bismuth tantalum oxide (BiTaO₄) (C2/c) | HSE06 | calculated band gap 4.11 eV; vs observed: BiTaO4 (phase not stated): band gap = 2.7 eV
cesium gallium telluride (CsGaTe₂) (I4/mcm) | r2SCAN+rVV10, with faces that a learned potential relaxed and DFT didn't | E_form of a 5 nm particle from MLFF-relaxed slabs not re-relaxed in DFT -0.785 eV per atom
aluminum arsenide (AlAs) (Pbam) | r2SCAN+rVV10 | incompressibility 71 GPa; vs observed: AlAs (zincblende, F-43m): bulk modulus = 77 GPa
lithium yttrium copper oxide (LiY₇Cu₁₆O₃₂) (P2) | B3LYP | volume per atom 11.1 Å3/atom
Al2 Cs1 Li1 Te7 Zn3 (P222₁) | HSE06+D3 | E_f -0.69 eV per atom
vanadium technetium silicide (VTcSi₄) (P2₁/m), (210) surface plane | r2SCAN | surface energy per unit area 2.23 J m-2
mercury hafnium nitride (HgHfN₂) (R3̄m) | r2SCAN+rVV10 | E_f -0.86 eV per atom
zirconium cadmium oxide (Zr₂CdO) (P6₃/mmc), (101̄0) surface plane | r2SCAN | surface energy per unit area 1.20 J m-2
F24 Mo3 Se1 (Fm3̄m) | optB86b-vdW | volume per atom 18.1 Å3/atom
WO3 (Ima2) | DD-r2SCANH with spin-orbit coupling | calculated band gap 3.57 eV; vs observed: WO3 (P21/c): band gap = 2.76 eV
Al6 Mg4 O12 Se1 (I4̄3m) | HSE06 | calculated direct band gap 5.05 eV
MgAuGa intermetallic (F4̄3m) | r2SCAN | magnetic moment per atom 0.00 Bohr magnetons per atom